DFT results

| crystal | space group | system | functional | result | expt. |
|---|---|---|---|---|---|
| cubic boron monophosphide | - | uniaxial [111] strain of +0.75% | PBEsol | unit cell dimension a 4.527 angstrom; density 2.991 g/cm^3; mean nearest-neighbour (NN) spacing 1.958 angstrom; shortest center-to-vertex distance in the P coordination polyhedron 1.958 angstrom; largest P–ligand distance in the first coordination shell 1.967 angstrom; strain averaged over the two transverse directions -0.068 % | unstrained BP (sphalerite, F-43m): density = 2.9 g/cm³ (low-temperature form); unstrained BP (zincblende, F-43m): a = 4.538 Å (298 K) |
| W₂Ta | I4/mmm | - | PBEsol | formation energy -0.12 eV per atom | - |
| ordered InP₀.₅Sb₀.₅ | P3m1 | - | PET-OMAD-S (machine-learned potential) | formation energy -0.08 eV per atom | - |
| zinc-blende GaSb | F-43m | +0.75% biaxial strain in the (110) plane | PBEsol | density 5.521 g/cm^3; mean nearest-neighbour (NN) spacing 2.651 angstrom; shortest center-to-vertex distance in the Sb coordination polyhedron 2.651 angstrom; largest Sb–ligand distance in the first coordination shell 2.658 angstrom; out-of-plane strain ε⊥ for the (110) orientation -0.444 % | unstrained GaSb (zincblende, F-43m): density = 5.6 g/cm³ (300 K) |